Simulation summary

[rev-vdW-DF2//r2SCAN+rVV10] initially bare bixbyite In2O3(111), after adsorbing 10.1 HBr per nm², reaction HBr(g) → HBr(surface, split or whole), 1.78 nm² cell (remark: not checked against measurements; a rebuilt layer, which a real surface needn't reach): average reaction energy from zero to this coverage = -1.33 eV, interval-averaged reaction energy (coverage from 6.8/nm² to the current coverage) = -0.74 eV
[r2SCAN+rVV10] initially bare GaN(10-10), after adsorbing 9.1 HF per nm², reaction HF(g) → HF(surface, split or whole), 0.99 nm² cell (remark: not checked against measurements; a rebuilt layer, which a real surface needn't reach): average reaction energy from zero to this coverage = -2.18 eV, interval-averaged reaction energy (coverage from 6.1/nm² to the current coverage) = -0.85 eV
[rev-vdW-DF2//r2SCAN+rVV10] AlN(0001), with NH2 on three in four of the top Al atoms and NH3 on the rest, after replacing 6.0 NH2 per nm² by F, reaction NH2(surface) + HF(g) → F(surface) + NH3(g), 1.00 nm² cell (remark: not checked against measurements; the polar slab has an unscreened field): average reaction energy from zero to this coverage = -1.48 eV, interval-averaged reaction energy (coverage from 3.0/nm² to the current coverage) = -1.39 eV
[rev-vdW-DF2//r2SCAN+rVV10] α-quartz SiO2(0001) surface bearing 9.7 geminal silanols per nm², with 6.3 OH per nm² then replaced by Cl, reaction OH(surface) + 1/2 Cl2(g) → Cl(surface) + 1/2 O2(g) + 1/2 H2(g), A = 1.44 nm² per surface cell (remark: not checked against measurements): average reaction energy from zero to this coverage = 2.02 eV
[rev-vdW-DF2//r2SCAN+rVV10] initially bare Si0.5Ge0.5(100), with buckled dimers (p(2×2)), after adsorbing 8.2 F per nm², reaction F(g) → F(surface), A = 1.23 nm² per surface cell (remark: r2SCAN+rVV10 missed its lab check on metals; a rebuilt layer, which a real surface needn't reach; one random arrangement of the alloy): average reaction energy from zero to this coverage = -5.45 eV
[RPBE//r2SCAN+rVV10] Si(100) 2×1 with both atoms of every dimer bearing one Cl, and F in place of 3.4 Cl per nm², reaction Cl(surface) + HF(g) → F(surface) + HCl(g), A = 1.18 nm² per surface cell (remark: r2SCAN+rVV10 missed its lab check on metals): average reaction energy from zero to this coverage = -0.26 eV, interval-averaged reaction energy (coverage from 1.7/nm² to the current coverage) = -0.25 eV
[(RPA+rSE)@PBEsol//r2SCAN+rVV10] β-Si3N4(0001) with 6.0 F and 6.0 NH per nm², after adsorbing 2.7 HF per nm², reaction HF(g) → HF(surface, split or whole), 1.50 nm² cell (remark: not checked against measurements; a rebuilt layer, which a real surface needn't reach): average reaction energy from zero to this coverage = -1.02 eV
[RPA@PBEsol//r2SCAN+rVV10] rearranged form of bare monoclinic HfO2(001), after adsorbing 2.8 HF per nm², reaction HF(g) → HF(surface, split or whole), 1.05 nm² cell (remark: not checked against measurements; a rebuilt layer, which a real surface needn't reach): average reaction energy from zero to this coverage = -2.32 eV
[rev-vdW-DF2//r2SCAN+rVV10] F-covered TiN(100) at a coverage of 22.4 F atoms/nm², starting from the clean surface, reaction 1/2 F2(g) → F(surface), A = 0.71 nm² per surface cell (remark: not checked against measurements; a rebuilt layer, which a real surface needn't reach; the slab may be too thin): average reaction energy from zero to this coverage = -3.68 eV, interval-averaged reaction energy (coverage from 16.8/nm² to the current coverage) = -3.70 eV
[rev-vdW-DF2//r2SCAN+rVV10] hydroxylated wurtzite ZnO(0001) carrying 5.6 μ-OH per nm², after 1.8 HCl per nm² were adsorbed, reaction HCl(g) → HCl(surface, split or whole), A = 1.08 nm² per surface cell (remark: not checked against measurements; a rebuilt layer, which a real surface needn't reach; the polar slab has an unscreened field): average reaction energy from zero to this coverage = -2.20 eV, interval-averaged reaction energy (coverage from 0.9/nm² to the current coverage) = -2.16 eV
[r2SCAN+rVV10] O-covered NiAl(110) at a coverage of 13.0 O atoms/nm², starting from the clean surface, reaction O(g) → O(surface), A = 0.92 nm² per surface cell (remark: this method missed its lab check; a rebuilt layer, which a real surface needn't reach; r2SCAN+rVV10's magnetism here may be an artefact): average reaction energy from zero to this coverage = -6.87 eV
[RPBE//r2SCAN+rVV10] initially bare Cu(110), after adsorbing 1.4 O per nm², reaction O(g) → O(surface), 0.72 nm² cell (remark: r2SCAN+rVV10 missed its lab check): average reaction energy from zero to this coverage = -4.05 eV